Computed values

Compound; Space group; Case; Functional; Remark; Result
wurtzite GaN; P63mc; Rh on Ga's site, charge +2; HSE06; from a small supercell, whose images affect the defect strongly; "d(Rh–N) for the 3 closest N atoms 1.91 Å; stretching force constant between rhodium and each of its 3 nearest nitrogen atoms 11.2 eV/Å²; 4th shortest Rh–N interatomic distance 1.94 Å; Rh–N stretching force constant for the 4th nearest N atom 10.4 eV/Å²"
interstitial molecular O₂ in amorphous In-Ga-Zn-O with In:Ga:Zn of 3:2:1; -; charge -1, as a superoxide ion, with O bonded to In at 2.25 Å, In at 2.59 Å, and O bonded to Ga at 2.04 Å, In at 2.47 Å; r2SCAN; a learned potential made the glass; "oxygen–oxygen bond length 1.312 Å; highest harmonic frequency from a partial Hessian of the defect atoms only 1203 cm-1; avg. Bader charge per atom of that O -0.40 e"